- orthorhombic Be₂Si₃CN₄ (space group #36): r2SCAN meta-GGA mean electron mass 0.54 electron masses
- triclinic Mg₇Be₁₅In₂Te₂₄ (space group #1), carriers: both: HSE06 without spin-orbit coupling, over all directions mean electron mass 1.18 electron masses
- hexagonal NaAgSc₂O₄ (space group #194): r2SCAN+rVV10 mean electron mass 4.04 electron masses
- orthorhombic SbO(AsO₄) (space group #19): r2SCAN+rVV10 mean electron mass 0.44 electron masses